Calculated properties

| Compound | System | Functional | Remark | Result |
|---|---|---|---|---|
| wurtzite Al₀.₈₃Sc₀.₁₇N doped with 2.08% La on the cation sites | fully relaxed Al₃₉Sc₈LaN₄₈ supercell, one special quasi-random structure | r²SCAN+rVV10 | - | mean Bader charge of Al 2.50 e; mean Bader charge of La 1.77 e; mean Bader charge of Sc 1.88 e; mean Bader charge of N -2.38 e |
| rock salt-type AlN:Mg,Ta (4.17% Mg, 2.08% Ta, relative to all cations) | fully relaxed Al₄₅Mg₂TaN₄₈ supercell, one special quasi-random structure | r²SCAN+rVV10 | - | mean Bader charge of Al 2.54 e; mean Bader charge of Ta 2.68 e; mean Bader charge of Mg 1.71 e; mean Bader charge of N -2.51 e |
| wurtzite AlN with Mg on 8.33% of the cation sites and Si on 8.33% of the cation sites | (0001) film at -2% biaxial strain, one quasi-random Al40Mg4Si4N48 cell | r²SCAN+rVV10 | - | mean Bader charge of Al 2.50 e; mean Bader charge of Mg 1.69 e; mean Bader charge of Si 3.16 e; mean Bader charge of N -2.49 e |
| wurtzite Al₀.₇₅Sc₀.₂₅N doped with 16.7% La on the cation sites | (0001) film, in-plane biaxial strain -3%, a single quasi-random Al₂₈Sc₁₂La₈N₄₈ configuration | r²SCAN+rVV10 | - | mean Bader charge of Al 2.48 e; mean Bader charge of La 1.78 e; mean Bader charge of Sc 1.86 e; mean Bader charge of N -2.21 e |
| layered hexagonal AlN (layers constrained to be planar) co-doped with 4.17% Be on the cation sublattice and 4.17% O on the anion sublattice | fully relaxed Al₄₆Be₂N₄₆O₂ supercell, one special quasi-random structure | r²SCAN+rVV10 | - | mean Bader charge of Al 2.53 e; mean Bader charge of Be 1.75 e; mean Bader charge of N -2.53 e; mean Bader charge of O -1.79 e |
| orthorhombic Pca2_1 Hf₀.₅Zr₀.₅O₂ with Al and Si on 12.5% and 6.25% of the cation sites and compensating V_O on 3.12% of the O sites | fully relaxed Hf₁₃Zr₁₃Al₄Si₂O₆₂ supercell, one special quasi-random structure | r²SCAN+rVV10 | the polar phase is strongly distorted | mean Bader charge of Al 2.60 e; mean Bader charge of Hf 2.71 e; mean Bader charge of Zr 2.68 e; mean Bader charge of Si 3.30 e; mean Bader charge of O -1.41 e |
| wurtzite AlN with Zn on 16.7% of the cation sites and Ti on 16.7% of the cation sites | (0001) film at -2% biaxial strain, one quasi-random Al32Zn8Ti8N48 cell | r²SCAN+rVV10 | - | mean Bader charge of Al 2.50 e; mean Bader charge of Zn 1.10 e; mean Bader charge of Ti 2.03 e; mean Bader charge of N -2.19 e |
| Al-doped, O-deficient tetragonal Hf₀.₅Zr₀.₅O₂ (P42/nmc) with Al on 6.25% of cation sites and compensating vacancies on 1.56% of O sites | fully relaxed Hf₁₅Zr₁₅Al₂O₆₃ supercell, one special quasi-random structure | r²SCAN+rVV10 | - | mean Bader charge of Al 2.59 e; mean Bader charge of Hf 2.73 e; mean Bader charge of Zr 2.70 e; mean Bader charge of O -1.37 e |
| wurtzite AlN doped with 8.33% Gd on the cation sites | (0001) film, in-plane biaxial strain +2%, a single quasi-random Al₄₄Gd₄N₄₈ configuration | r²SCAN+rVV10 | - | mean Bader charge of Al 2.49 e; mean Bader charge of Gd 1.89 e; mean Bader charge of N -2.44 e |
| AlN:Zn,V (16.7 and 8.33 cat%, respectively), layered hexagonal structure with the layers fixed flat | fully relaxed Al₃₆Zn₈V₄N₄₈ supercell, one special quasi-random structure | r²SCAN+rVV10 | - | mean Bader charge of Al 2.52 e; mean Bader charge of Zn 1.17 e; mean Bader charge of V 2.00 e; mean Bader charge of N -2.25 e |
| AlN:Ca,Si (8.33 and 8.33 cat%, respectively), layered hexagonal structure with the layers fixed flat | epitaxially strained to the (0001) plane of the wurtzite phase at 0% biaxial strain, single Al₄₀Ca₄Si₄N₄₈ SQS | r²SCAN+rVV10 | - | mean Bader charge of Al 2.52 e; mean Bader charge of Ca 1.34 e; mean Bader charge of Si 3.17 e; mean Bader charge of N -2.48 e |
| layered hexagonal (held flat) Al0.67Sc0.33N with Lu on 4.17% of the cation sites | stress-free, one quasi-random Al30Sc16Lu2N48 cell | r²SCAN+rVV10 | - | mean Bader charge of Al 2.51 e; mean Bader charge of Sc 1.88 e; mean Bader charge of Lu 1.92 e; mean Bader charge of N -2.27 e |
| monoclinic (P21/c) HfO2 with Al on 6.25% of the cation sites and Ta on 6.25% of the cation sites | clamped to the polar phase's (001) plane at +2% biaxial strain, in its own lowest orientation, one quasi-random Hf28Al2Ta2O64 cell | r²SCAN+rVV10 | - | mean Bader charge of Al 2.60 e; mean Bader charge of Hf 2.72 e; mean Bader charge of Ta 3.04 e; mean Bader charge of O -1.37 e |
| Gd-doped rocksalt Al₀.₈₃Sc₀.₁₇N with 2.08% of the cation sites substituted | fully relaxed Al₃₉Sc₈GdN₄₈ supercell, one special quasi-random structure | r²SCAN+rVV10 | - | mean Bader charge of Al 2.53 e; mean Bader charge of Sc 1.90 e; mean Bader charge of Gd 1.86 e; mean Bader charge of N -2.41 e |
| wurtzite Al₀.₇₅Sc₀.₂₅N doped with 8.33% La on the cation sites | (0001) film, in-plane biaxial strain +1%, a single quasi-random Al₃₂Sc₁₂La₄N₄₈ configuration | r²SCAN+rVV10 | - | mean Bader charge of Al 2.48 e; mean Bader charge of La 1.80 e; mean Bader charge of Sc 1.89 e; mean Bader charge of N -2.28 e |
| rock salt-type AlN:Zn,V (25% Zn, 12.5% V, relative to all cations) | fully relaxed Al₃₀Zn₁₂V₆N₄₈ supercell, one special quasi-random structure | r²SCAN+rVV10 | - | mean Bader charge of Al 2.53 e; mean Bader charge of V 2.01 e; mean Bader charge of Zn 1.21 e; mean Bader charge of N -2.14 e |